Relaxed structures from a DFT study of Sn at the coincidence interface of Rh(111) with β-Si3N4(0001)

They can include metastable forms and reference structures, such as a clean host or a free molecule. Learned potentials proposed many of the starting structures, and made any amorphous part.

A periodic cell (N96Rh124Si72Sn), relaxed in r2SCAN with the first 67 atoms held:
293
Lattice="13.4368 0 0 -6.7184 11.6366 0 0 0 22.7301" pbc="T T T"
Rh 10.272 2.327 1.402
Rh 6.217 4.758 1.366
Rh -0.51 6.887 1.366
Rh 3.595 9.337 1.402
Rh -5.709 11.634 1.366
Rh -0.433 11.614 1.402
Rh -0.466 2.345 1.535
Rh 4.921 2.306 1.535
Rh 8.904 4.659 1.485
Rh 2.261 6.991 1.535
Rh -1.768 9.264 1.485
Rh 6.298 9.356 1.485
Rh 11.728 0.051 1.618
Rh 7.529 2.377 1.618
Rh 0.896 9.215 1.618
Rh 3.647 0.031 1.661
Rh 8.957 0.002 1.681
Rh 2.267 2.318 1.717
Rh -1.8 4.586 1.661
Rh 0.871 4.637 1.717
Rh 3.578 4.687 1.717
Rh -3.114 6.835 1.651
Rh 4.869 7.025 1.661
Rh 7.474 7.039 1.651
Rh -4.362 9.404 1.651
N 11.208 1.064 20.898
N 2.041 1.397 20.892
N 6.912 1.42 20.898
N 4.489 4.951 20.892
N 0.186 5.294 20.892
N 8.804 5.269 20.897
N -2.246 8.872 20.897
N 6.876 9.138 20.897
N 2.033 9.158 20.898
Si 5.164 1.6 20.961
Si -1.199 2.488 20.961
Si 9.484 3.67 20.998
Si -1.53 5.523 21.014
Si 5.545 6.323 21.014
Si 2.751 7.554 20.961
Si 5.152 9.348 20.998
Si -1.201 10.26 20.998
Si -4.018 11.432 21.014
N -2.229 3.908 21.07
N 4.496 7.736 21.07
N -2.269 11.634 21.07
N 2.239 3.881 22.198
N 8.957 0.002 22.286
Si 10.708 0.246 22.33
Si 7.87 1.396 22.33
Si 1.521 2.25 22.301
N -0.155 2.424 22.279
N 4.697 2.535 22.279
Si 4.01 4.075 22.301
Si 1.185 5.318 22.301
N 2.175 6.682 22.279
N -4.48 7.76 22.282
Si 1.574 10 22.33
N 9.006 2.753 22.417
Si 8.342 6.039 22.371
N 6.59 6.101 22.415
N -1.86 6.539 22.415
Si -2.683 8.087 22.371
Si 7.775 9.152 22.371
N 4.597 10.22 22.417
N -0.169 10.305 22.417
N -4.733 10.638 22.415
Rh 6.273 1.536 3.682
Rh 11.627 1.559 3.68
Rh 8.927 6.185 3.749
Rh -3.103 8.519 3.748
Rh 2.252 8.546 3.683
Rh 7.608 8.572 3.749
Rh 0.88 1.53 3.764
Rh 3.628 1.552 3.825
Rh 8.956 1.562 3.799
Rh -0.471 3.839 3.827
Rh 4.951 3.879 3.765
Rh 7.607 3.884 3.812
Rh 10.295 3.858 3.809
Rh -1.783 6.193 3.792
Rh 0.881 6.228 3.762
Rh 3.559 6.247 3.826
Rh 6.254 6.202 3.794
Rh -0.451 8.525 3.813
Rh 4.911 8.551 3.801
Rh -4.474 10.876 3.792
Rh -1.772 10.866 3.808
Rh 0.884 10.856 3.8
Rh 3.591 10.857 3.804
Rh 6.279 10.864 3.814
Rh 2.239 3.877 3.875
Rh 2.222 0.791 5.942
Rh 7.603 0.796 5.938
Rh 10.324 0.772 5.939
Rh -0.426 5.435 5.943
Rh 4.918 5.407 5.943
Rh 8.955 7.757 5.882
Rh 2.223 10.064 5.939
Rh 4.949 0.787 5.99
Rh 12.973 0.779 5.985
Rh 0.873 3.103 6.013
Rh 3.591 3.082 6.012
Rh 6.274 3.087 5.988
Rh 8.967 3.107 6.01
Rh 11.642 3.076 5.995
Rh 2.25 5.447 6.008
Rh 7.605 5.423 5.967
Rh 10.294 5.431 5.967
Rh -1.785 7.753 5.967
Rh 0.903 7.768 5.987
Rh 3.563 7.771 5.994
Rh 6.273 7.762 5.963
Rh -5.824 10.093 5.971
Rh -3.134 10.078 5.967
Rh -0.458 10.089 6.008
Rh 4.925 10.074 6.009
Rh 0.897 0.006 8.133
Rh 3.53 0.026 8.098
Rh 6.26 4.65 8.135
Rh -1.742 4.683 8.103
Rh 4.93 6.923 8.1
Rh -3.177 7.006 8.133
Rh -0.447 6.974 8.135
Rh 7.653 7.003 8.129
Rh -4.483 9.261 8.134
Rh 6.234 0.044 8.175
Rh 2.23 2.328 8.164
Rh 10.357 2.333 8.178
Rh 7.632 2.413 8.225
Rh 3.582 4.644 8.157
Rh 0.904 4.659 8.159
Rh 8.995 4.675 8.189
Rh -1.831 9.331 8.188
Rh 0.807 9.277 8.227
Rh 3.562 9.255 8.176
Rh 6.267 9.265 8.189
Sn 2.238 11.633 8.201
Rh 4.993 11.576 8.226
Rh -0.424 2.317 8.276
Rh 4.92 2.346 8.276
Rh 2.223 6.961 8.274
Rh 6.343 6.199 10.189
Rh -1.828 6.268 10.191
Rh -4.516 10.802 10.188
Rh 2.241 3.874 10.296
Rh 10.483 3.854 10.302
Rh 4.82 8.385 10.301
Rh -1.863 11.022 10.299
Rh 11.653 1.401 10.375
Rh 6.396 1.633 10.375
Rh 9.016 1.572 10.447
Rh 2.104 8.591 10.373
Rh 0.94 1.466 10.512
Rh 3.55 1.707 10.515
Rh -0.293 3.821 10.515
Rh 7.684 3.938 10.485
Rh 4.977 3.952 10.511
Rh 3.462 6.093 10.52
Rh 0.802 6.2 10.504
Rh 8.994 6.212 10.46
Rh 7.595 8.493 10.475
Rh -3.16 8.563 10.472
Rh -0.537 8.559 10.472
Rh 3.577 10.789 10.457
Rh 6.291 10.769 10.471
Rh 0.845 10.894 10.451
N 2.084 1.361 12.281
Si 9.31 3.672 12.327
N 4.49 5 12.277
N 0.14 5.266 12.279
N 8.619 5.256 12.277
Si -1.583 5.55 12.318
Si 5.599 6.35 12.316
N -2.147 8.712 12.282
N 6.961 9.298 12.282
Si 5.243 9.496 12.325
Si -1.117 10.1 12.325
Si -4.017 11.365 12.319
N 11.197 1.222 12.394
N 6.779 1.325 12.394
Si 5.085 1.547 12.37
Si -1.2 2.577 12.37
N 11.074 3.947 12.39
Si 2.835 7.508 12.37
N 4.601 7.828 12.39
N 2.182 9.087 12.391
N -2.238 11.491 12.389
N 8.958 -0.001 13.632
N 2.239 3.877 13.585
N 8.957 7.755 13.646
Si 10.695 0.245 13.688
Si 7.876 1.381 13.689
Si 1.558 2.275 13.676
Si 3.966 4.088 13.674
Si 1.192 5.268 13.674
Si 8.232 6.161 13.703
Si -2.737 7.925 13.706
Si 7.939 9.18 13.706
Si 1.583 10.008 13.687
N -0.178 2.497 13.768
N 4.643 2.475 13.766
N 8.87 2.826 13.761
N -2.038 6.346 13.784
N 6.515 6.345 13.783
N 2.251 6.662 13.767
N -0.165 10.144 13.76
N 4.733 10.299 13.761
N -4.479 10.575 13.785
N 2.01 1.417 15.15
N 4.484 4.91 15.148
N 0.223 5.308 15.149
N 11.197 1.045 15.175
N 6.932 1.416 15.175
Si 5.192 1.612 15.187
Si -1.2 2.454 15.188
Si 9.433 3.685 15.178
N 11.19 3.868 15.156
N 8.725 5.297 15.158
Si -1.53 5.476 15.195
Si 5.507 6.344 15.193
Si 2.725 7.569 15.187
N 4.473 7.768 15.155
N -2.233 8.786 15.159
N 2.025 9.174 15.175
N 6.943 9.187 15.16
Si 5.194 9.381 15.178
Si -1.191 10.204 15.177
Si -3.978 11.451 15.195
N -2.228 11.635 15.155
N 8.957 0 16.596
Si 10.704 0.192 16.603
Si 7.917 1.416 16.604
Si 1.531 2.268 16.594
N -0.22 2.443 16.622
N 4.712 2.467 16.621
N 8.939 2.852 16.627
N 2.239 3.879 16.578
Si 3.988 4.071 16.594
Si 1.198 5.297 16.594
Si 8.247 6.148 16.604
N -2.005 6.341 16.633
N 6.493 6.322 16.632
N 2.225 6.726 16.622
N -4.48 7.757 16.599
Si -2.731 7.947 16.605
Si 7.919 9.176 16.605
Si 1.532 10.028 16.603
N -0.221 10.195 16.626
N 4.717 10.226 16.627
N -4.491 10.608 16.634
N 11.212 1.027 18.048
N 2.001 1.409 18.04
N 6.941 1.44 18.048
N 4.497 4.908 18.039
N 0.218 5.321 18.04
N 8.722 5.291 18.048
N -2.225 8.789 18.048
N 2.001 9.171 18.048
N 6.937 9.195 18.048
N 4.476 -0.001 18.086
Si 5.187 1.609 18.063
Si -1.202 2.462 18.063
Si 9.45 3.688 18.074
N -2.24 3.882 18.087
Si -1.533 5.494 18.086
Si 5.523 6.339 18.085
Si 2.731 7.568 18.063
N 4.481 7.757 18.086
Si 5.186 9.367 18.074
Si -1.201 10.22 18.074
Si -3.991 11.442 18.086
N 8.957 0.001 19.509
Si 10.706 0.184 19.482
Si 7.925 1.425 19.482
Si 1.524 2.269 19.476
N -0.226 2.453 19.494
N 4.707 2.46 19.494
N 8.961 2.845 19.524
N 2.239 3.88 19.489
Si 3.992 4.067 19.476
Si 1.201 5.305 19.476
Si 8.258 6.145 19.492
N 6.508 6.318 19.532
N -2.008 6.358 19.532
N 2.235 6.728 19.494
N -4.48 7.759 19.512
Si -2.733 7.96 19.492
Si 7.909 9.171 19.492
Si 1.522 10.032 19.482
N -0.226 10.219 19.524
N 4.699 10.212 19.524
N -4.503 10.6 19.533

A periodic cell (N96Rh124Si72Sn), relaxed in r2SCAN with the first 67 atoms held:
293
Lattice="13.4368 0 0 -6.7184 11.6366 0 0 0 22.7301" pbc="T T T"
Rh 10.272 2.327 1.402
Rh 6.217 4.758 1.366
Rh -0.51 6.887 1.366
Rh 3.595 9.337 1.402
Rh -5.709 11.634 1.366
Rh -0.433 11.614 1.402
Rh -0.466 2.345 1.535
Rh 4.921 2.306 1.535
Rh 8.904 4.659 1.485
Rh 2.261 6.991 1.535
Rh -1.768 9.264 1.485
Rh 6.298 9.356 1.485
Rh 11.728 0.051 1.618
Rh 7.529 2.377 1.618
Rh 0.896 9.215 1.618
Rh 3.647 0.031 1.661
Rh 8.957 0.002 1.681
Rh 2.267 2.318 1.717
Rh -1.8 4.586 1.661
Rh 0.871 4.637 1.717
Rh 3.578 4.687 1.717
Rh -3.114 6.835 1.651
Rh 4.869 7.025 1.661
Rh 7.474 7.039 1.651
Rh -4.362 9.404 1.651
N 11.208 1.064 20.898
N 2.041 1.397 20.892
N 6.912 1.42 20.898
N 4.489 4.951 20.892
N 0.186 5.294 20.892
N 8.804 5.269 20.897
N -2.246 8.872 20.897
N 6.876 9.138 20.897
N 2.033 9.158 20.898
Si 5.164 1.6 20.961
Si -1.199 2.488 20.961
Si 9.484 3.67 20.998
Si -1.53 5.523 21.014
Si 5.545 6.323 21.014
Si 2.751 7.554 20.961
Si 5.152 9.348 20.998
Si -1.201 10.26 20.998
Si -4.018 11.432 21.014
N -2.229 3.908 21.07
N 4.496 7.736 21.07
N -2.269 11.634 21.07
N 2.239 3.881 22.198
N 8.957 0.002 22.286
Si 10.708 0.246 22.33
Si 7.87 1.396 22.33
Si 1.521 2.25 22.301
N -0.155 2.424 22.279
N 4.697 2.535 22.279
Si 4.01 4.075 22.301
Si 1.185 5.318 22.301
N 2.175 6.682 22.279
N -4.48 7.76 22.282
Si 1.574 10 22.33
N 9.006 2.753 22.417
Si 8.342 6.039 22.371
N 6.59 6.101 22.415
N -1.86 6.539 22.415
Si -2.683 8.087 22.371
Si 7.775 9.152 22.371
N 4.597 10.22 22.417
N -0.169 10.305 22.417
N -4.733 10.638 22.415
Rh 6.285 1.535 3.693
Rh 11.615 1.553 3.689
Rh 8.925 6.184 3.748
Rh -3.102 8.522 3.743
Rh 2.249 8.557 3.692
Rh 7.608 8.573 3.747
Rh 0.875 1.536 3.758
Rh 3.627 1.553 3.825
Rh 8.957 1.566 3.792
Rh -0.471 3.837 3.825
Rh 4.947 3.88 3.764
Rh 7.601 3.888 3.807
Rh 10.294 3.855 3.801
Rh -1.782 6.184 3.783
Rh 0.882 6.226 3.759
Rh 3.559 6.245 3.825
Rh 6.25 6.203 3.792
Rh -0.451 8.521 3.801
Rh 4.907 8.549 3.795
Rh -4.491 10.891 3.776
Rh -1.772 10.873 3.792
Rh 0.891 10.86 3.785
Rh 3.592 10.859 3.802
Rh 6.276 10.865 3.808
Rh 2.238 3.877 3.875
Rh 2.217 0.791 5.947
Rh -0.431 5.43 5.949
Rh -1.789 7.74 5.948
Rh 8.955 7.759 5.878
Rh -3.147 10.09 5.927
Rh 4.95 0.781 5.992
Rh 7.621 0.791 5.95
Rh 10.302 0.763 5.958
Rh 12.97 0.778 5.974
Rh 0.868 3.101 6.006
Rh 3.59 3.082 6.015
Rh 6.273 3.086 5.984
Rh 8.961 3.109 5.988
Rh 11.636 3.074 5.988
Rh 2.249 5.447 6.009
Rh 4.919 5.409 5.953
Rh 7.6 5.427 5.964
Rh 10.291 5.424 5.96
Rh 0.897 7.767 5.983
Rh 3.558 7.774 5.986
Rh 6.269 7.764 5.958
Rh -5.824 10.095 5.965
Rh -0.456 10.087 5.961
Rh 2.22 10.083 5.956
Rh 4.926 10.076 5.985
Rh 0.875 0.005 8.131
Rh 3.534 0.062 8.105
Rh 6.264 4.63 8.14
Rh -1.756 4.665 8.099
Rh 4.912 6.942 8.095
Rh -3.207 6.955 8.119
Rh -0.405 6.957 8.139
Rh 7.637 7.001 8.126
Rh -4.532 9.265 8.122
Rh 2.233 11.635 8.136
Rh 6.283 0.061 8.165
Rh 2.211 2.341 8.168
Rh 10.333 2.304 8.157
Rh 7.652 2.385 8.201
Rh 0.907 4.643 8.162
Rh 3.588 4.647 8.162
Rh 8.976 4.649 8.185
Rh 0.872 9.313 8.185
Rh 3.559 9.285 8.157
Rh 6.239 9.268 8.181
Rh 4.938 11.591 8.185
Rh -0.439 2.316 8.27
Rh 4.918 2.348 8.281
Rh 2.229 6.965 8.276
Sn -1.829 9.296 8.31
Rh 6.326 6.204 10.183
Rh -1.833 6.282 10.192
Rh -4.511 10.807 10.186
Rh 9.002 1.56 10.328
Rh 10.469 3.843 10.295
Rh 2.236 3.888 10.303
Rh 4.803 8.406 10.302
Rh 3.558 10.815 10.322
Rh 0.857 10.903 10.328
Rh -1.845 11.096 10.346
Rh 11.633 1.407 10.365
Rh 6.403 1.641 10.376
Rh 8.975 6.213 10.447
Rh 2.102 8.604 10.373
Rh 6.255 10.789 10.422
Rh 0.926 1.465 10.515
Rh 3.537 1.719 10.528
Rh -0.3 3.823 10.511
Rh 7.683 3.93 10.493
Rh 4.975 3.955 10.512
Rh 3.46 6.103 10.523
Rh 0.805 6.207 10.516
Rh 7.583 8.502 10.471
Rh -3.201 8.546 10.572
Rh -0.521 8.555 10.593
N 2.08 1.364 12.28
Si 9.315 3.685 12.331
N 4.491 5 12.282
N 0.144 5.266 12.28
N 8.624 5.268 12.278
Si -1.577 5.555 12.314
Si 5.6 6.35 12.318
N -2.133 8.719 12.31
N 6.978 9.25 12.302
Si 5.275 9.486 12.327
Si -4.021 11.364 12.323
N 11.238 1.214 12.391
N 6.766 1.373 12.401
Si 5.075 1.562 12.379
Si -1.187 2.58 12.368
N 11.08 3.949 12.383
Si 2.829 7.503 12.375
N 4.598 7.828 12.387
N 2.152 9.064 12.397
Si -1.118 10.121 12.351
N -2.243 11.503 12.426
N 8.963 0.003 13.618
N 2.24 3.879 13.588
Si 10.704 0.244 13.676
Si 7.878 1.386 13.682
Si 1.561 2.278 13.679
Si 3.965 4.094 13.681
Si 1.193 5.267 13.679
Si 8.236 6.162 13.708
N -4.465 7.751 13.666
Si -2.726 7.92 13.727
Si 7.95 9.17 13.72
Si 1.587 10.011 13.685
N -0.171 2.508 13.772
N 4.631 2.48 13.78
N 8.88 2.828 13.759
N -2.029 6.343 13.787
N 6.518 6.347 13.784
N 2.257 6.654 13.774
N -0.16 10.166 13.776
N 4.74 10.295 13.752
N -4.481 10.574 13.792
N 4.491 0.001 15.169
N 11.201 1.043 15.169
N 2.009 1.417 15.152
N 6.935 1.421 15.173
Si 5.194 1.616 15.192
Si -1.197 2.453 15.187
Si 9.437 3.684 15.179
N 11.193 3.867 15.158
N 4.487 4.913 15.153
N 0.225 5.308 15.153
N 8.727 5.295 15.161
Si -1.526 5.473 15.198
Si 5.51 6.345 15.195
Si 2.727 7.569 15.189
N 4.476 7.769 15.155
N -2.224 8.787 15.172
N 2.028 9.176 15.175
N 6.946 9.184 15.167
Si 5.197 9.382 15.176
Si -1.187 10.211 15.19
Si -3.978 11.452 15.2
N 8.96 0.001 16.593
Si 10.706 0.193 16.599
Si 7.92 1.417 16.602
Si 1.532 2.269 16.596
N -0.219 2.443 16.623
N 4.714 2.47 16.626
N 8.943 2.85 16.628
N 2.241 3.879 16.581
Si 3.99 4.072 16.597
Si 1.201 5.298 16.597
Si 8.25 6.148 16.606
N -2.003 6.341 16.636
N 6.496 6.323 16.634
N 2.227 6.728 16.624
N -4.476 7.757 16.606
Si -2.728 7.947 16.613
Si 7.921 9.176 16.611
Si 1.536 10.029 16.604
N -0.217 10.198 16.636
N 4.72 10.227 16.625
N -4.489 10.608 16.638
N 11.213 1.027 18.046
N 2.002 1.409 18.042
N 6.943 1.44 18.048
N 4.498 4.91 18.042
N 0.22 5.321 18.042
N 8.723 5.29 18.05
N 2.004 9.172 18.049
N 4.478 -0.001 18.092
Si 5.189 1.609 18.065
Si -1.201 2.461 18.063
Si 9.451 3.688 18.075
N -2.239 3.881 18.088
Si -1.532 5.493 18.088
Si 5.524 6.34 18.086
Si 2.733 7.569 18.064
N 4.482 7.758 18.087
N -2.222 8.79 18.054
N 6.938 9.195 18.052
Si 5.187 9.368 18.074
Si -1.199 10.221 18.08
Si -3.99 11.443 18.089
N 8.958 0.002 19.509
Si 10.707 0.184 19.481
Si 7.926 1.425 19.482
Si 1.524 2.269 19.477
N -0.225 2.453 19.495
N 4.708 2.46 19.496
N 8.962 2.844 19.525
N 2.239 3.88 19.491
Si 3.993 4.067 19.477
Si 1.202 5.305 19.477
Si 8.258 6.145 19.493
N 6.509 6.319 19.533
N -2.008 6.358 19.533
N 2.235 6.728 19.495
N -4.479 7.759 19.515
Si -2.732 7.959 19.495
Si 7.91 9.171 19.494
Si 1.524 10.033 19.482
N -0.223 10.22 19.527
N 4.699 10.213 19.524
N -4.503 10.6 19.535

A periodic cell (N96Rh124Si72Sn), relaxed in r2SCAN with the first 67 atoms held:
293
Lattice="13.4368 0 0 -6.7184 11.6366 0 0 0 22.7301" pbc="T T T"
Rh 10.272 2.327 1.402
Rh 6.217 4.758 1.366
Rh -0.51 6.887 1.366
Rh 3.595 9.337 1.402
Rh -5.709 11.634 1.366
Rh -0.433 11.614 1.402
Rh -0.466 2.345 1.535
Rh 4.921 2.306 1.535
Rh 8.904 4.659 1.485
Rh 2.261 6.991 1.535
Rh -1.768 9.264 1.485
Rh 6.298 9.356 1.485
Rh 11.728 0.051 1.618
Rh 7.529 2.377 1.618
Rh 0.896 9.215 1.618
Rh 3.647 0.031 1.661
Rh 8.957 0.002 1.681
Rh 2.267 2.318 1.717
Rh -1.8 4.586 1.661
Rh 0.871 4.637 1.717
Rh 3.578 4.687 1.717
Rh -3.114 6.835 1.651
Rh 4.869 7.025 1.661
Rh 7.474 7.039 1.651
Rh -4.362 9.404 1.651
N 11.208 1.064 20.898
N 2.041 1.397 20.892
N 6.912 1.42 20.898
N 4.489 4.951 20.892
N 0.186 5.294 20.892
N 8.804 5.269 20.897
N -2.246 8.872 20.897
N 6.876 9.138 20.897
N 2.033 9.158 20.898
Si 5.164 1.6 20.961
Si -1.199 2.488 20.961
Si 9.484 3.67 20.998
Si -1.53 5.523 21.014
Si 5.545 6.323 21.014
Si 2.751 7.554 20.961
Si 5.152 9.348 20.998
Si -1.201 10.26 20.998
Si -4.018 11.432 21.014
N -2.229 3.908 21.07
N 4.496 7.736 21.07
N -2.269 11.634 21.07
N 2.239 3.881 22.198
N 8.957 0.002 22.286
Si 10.708 0.246 22.33
Si 7.87 1.396 22.33
Si 1.521 2.25 22.301
N -0.155 2.424 22.279
N 4.697 2.535 22.279
Si 4.01 4.075 22.301
Si 1.185 5.318 22.301
N 2.175 6.682 22.279
N -4.48 7.76 22.282
Si 1.574 10 22.33
N 9.006 2.753 22.417
Si 8.342 6.039 22.371
N 6.59 6.101 22.415
N -1.86 6.539 22.415
Si -2.683 8.087 22.371
Si 7.775 9.152 22.371
N 4.597 10.22 22.417
N -0.169 10.305 22.417
N -4.733 10.638 22.415
Rh 6.284 1.531 3.691
Rh 11.615 1.548 3.688
Rh 8.924 6.18 3.745
Rh -3.106 8.517 3.744
Rh 2.247 8.556 3.688
Rh 0.879 1.528 3.761
Rh 3.629 1.551 3.822
Rh 8.951 1.561 3.797
Rh -0.476 3.835 3.819
Rh 4.949 3.877 3.761
Rh 7.601 3.886 3.805
Rh 10.293 3.854 3.8
Rh -1.783 6.188 3.787
Rh 0.88 6.224 3.761
Rh 3.559 6.244 3.819
Rh 6.252 6.2 3.79
Rh -0.453 8.52 3.802
Rh 4.905 8.548 3.797
Rh 7.606 8.567 3.751
Rh -4.475 10.875 3.788
Rh -1.773 10.867 3.801
Rh 0.882 10.852 3.796
Rh 3.589 10.855 3.8
Rh 6.281 10.86 3.803
Rh 2.24 3.876 3.867
Rh 2.221 0.783 5.943
Rh -0.434 5.43 5.947
Rh -1.799 7.752 5.946
Rh 8.95 7.758 5.872
Rh 4.95 0.785 5.985
Rh 7.618 0.785 5.956
Rh 10.304 0.761 5.955
Rh 12.968 0.774 5.979
Rh 0.871 3.087 5.981
Rh 3.588 3.081 6.004
Rh 6.273 3.085 5.98
Rh 8.96 3.11 5.988
Rh 11.638 3.072 5.986
Rh 2.25 5.444 5.999
Rh 4.919 5.408 5.951
Rh 7.6 5.425 5.962
Rh 10.292 5.428 5.96
Rh 0.894 7.766 5.975
Rh 3.563 7.777 5.975
Rh 6.271 7.765 5.954
Rh -5.825 10.093 5.966
Rh -3.14 10.078 5.958
Rh -0.464 10.081 5.994
Rh 2.216 10.08 5.959
Rh 4.93 10.077 5.986
Rh 0.872 0.006 8.13
Rh 3.547 0.021 8.091
Rh 2.223 2.313 8.142
Rh 6.269 4.627 8.134
Rh -1.762 4.66 8.096
Rh 0.901 4.651 8.139
Rh 4.924 6.945 8.092
Rh -3.188 7.009 8.105
Rh -0.463 6.995 8.105
Rh 7.645 7.004 8.121
Rh -4.487 9.262 8.132
Rh 2.236 11.628 8.138
Rh 6.267 0.037 8.155
Rh 10.327 2.296 8.153
Rh 7.644 2.366 8.189
Rh 3.586 4.646 8.163
Rh 8.988 4.668 8.175
Rh 2.258 6.989 8.189
Rh -1.836 9.329 8.174
Rh 0.827 9.309 8.214
Rh 3.554 9.291 8.155
Rh 6.261 9.265 8.179
Rh 4.945 11.578 8.186
Rh -0.434 2.317 8.258
Rh 4.918 2.341 8.265
Rh -1.886 6.231 10.2
Rh 6.338 6.195 10.176
Rh -4.518 10.8 10.182
Rh 8.996 1.547 10.321
Rh 2.256 3.812 10.272
Rh 10.457 3.82 10.292
Rh 4.803 8.39 10.302
Rh 3.564 10.815 10.332
Rh 0.851 10.895 10.332
Rh -1.858 11.029 10.296
Rh 11.624 1.387 10.359
Rh 6.394 1.625 10.366
Rh 2.116 8.627 10.386
Rh 6.265 10.776 10.444
Rh 0.942 1.461 10.512
Rh 3.566 1.685 10.496
Rh -0.327 3.777 10.463
Rh 7.679 3.909 10.451
Rh 4.966 3.96 10.508
Sn 0.776 6.242 10.503
Rh 8.962 6.214 10.458
Rh 7.587 8.498 10.467
Rh -3.17 8.552 10.454
Rh -0.562 8.593 10.49
Rh 3.38 6.098 10.566
N 2.08 1.367 12.285
Si 9.306 3.69 12.328
N 4.485 5.006 12.282
N 8.647 5.281 12.292
Si -1.595 5.536 12.341
Si 5.622 6.336 12.315
N -2.132 8.71 12.272
N 6.99 9.285 12.284
Si 5.282 9.496 12.325
Si -1.117 10.113 12.337
Si -4.019 11.372 12.315
N 11.251 1.2 12.388
N 6.774 1.36 12.393
Si 5.084 1.559 12.37
Si -1.181 2.572 12.367
N 11.074 3.928 12.384
N 0.12 5.282 12.383
Si 2.898 7.528 12.426
N 4.645 7.83 12.397
N 2.193 9.069 12.421
N -2.236 11.499 12.386
N 8.966 0.005 13.625
N 2.242 3.882 13.608
Si 10.707 0.244 13.678
Si 7.881 1.386 13.68
Si 1.563 2.28 13.683
Si 3.968 4.094 13.682
Si 1.193 5.269 13.729
Si 8.248 6.171 13.715
N -4.466 7.765 13.657
Si -2.724 7.927 13.707
Si 7.955 9.184 13.712
Si 1.594 10.013 13.693
N -0.169 2.504 13.774
N 4.638 2.478 13.77
N 8.876 2.832 13.757
N -2.054 6.341 13.801
N 6.528 6.339 13.787
N 2.27 6.66 13.792
N -0.157 10.157 13.764
N 4.745 10.296 13.754
N -4.469 10.582 13.786
N 4.497 0.002 15.158
N 11.203 1.046 15.17
N 2.015 1.42 15.156
N 6.938 1.421 15.171
Si 5.197 1.617 15.187
Si -1.194 2.455 15.188
Si 9.438 3.687 15.178
N 11.196 3.87 15.159
N 4.493 4.912 15.155
N 0.224 5.318 15.19
N 8.733 5.299 15.167
Si -1.53 5.479 15.209
Si 5.516 6.345 15.196
Si 2.731 7.574 15.207
N 4.481 7.771 15.161
N -2.221 8.789 15.16
N 2.031 9.179 15.185
N 6.951 9.191 15.16
Si 5.202 9.384 15.177
Si -1.183 10.21 15.182
Si -3.972 11.456 15.197
N 8.961 0.004 16.597
Si 10.708 0.195 16.6
Si 7.921 1.419 16.601
Si 1.535 2.271 16.598
N -0.216 2.444 16.625
N 4.716 2.47 16.622
N 8.943 2.853 16.627
N 2.244 3.882 16.59
Si 3.993 4.073 16.598
Si 1.204 5.302 16.62
Si 8.253 6.151 16.609
N -2.006 6.345 16.644
N 6.499 6.326 16.637
N 2.232 6.729 16.638
N -4.475 7.761 16.602
Si -2.727 7.951 16.607
Si 7.924 9.18 16.607
Si 1.537 10.033 16.609
N -0.216 10.2 16.632
N 4.722 10.23 16.625
N -4.485 10.611 16.635
N 11.214 1.029 18.047
N 2.003 1.41 18.043
N 6.944 1.442 18.047
N 4.502 4.911 18.043
N 6.941 9.199 18.049
N 4.479 0.001 18.088
Si 5.19 1.611 18.063
Si -1.199 2.463 18.064
Si 9.452 3.69 18.075
N -2.238 3.883 18.089
N 0.219 5.323 18.056
N 8.725 5.292 18.052
Si -1.533 5.495 18.093
Si 5.527 6.342 18.088
Si 2.737 7.573 18.073
N 4.485 7.761 18.091
N -2.223 8.792 18.05
N 2.005 9.175 18.054
Si 5.19 9.37 18.074
Si -1.199 10.223 18.077
Si -3.989 11.444 18.088
N 8.958 0.003 19.511
Si 10.707 0.185 19.481
Si 7.926 1.426 19.482
Si 1.525 2.27 19.478
N -0.224 2.453 19.496
N 4.709 2.46 19.494
N 8.963 2.845 19.524
N 2.241 3.881 19.493
Si 3.994 4.067 19.477
Si 1.204 5.306 19.484
Si 8.259 6.147 19.494
N 6.51 6.32 19.535
N -2.009 6.36 19.537
N 2.238 6.728 19.499
N -4.479 7.76 19.514
Si -2.733 7.962 19.493
Si 7.91 9.172 19.493
Si 1.524 10.035 19.485
N -0.224 10.222 19.526
N 4.701 10.214 19.524
N -4.502 10.601 19.533
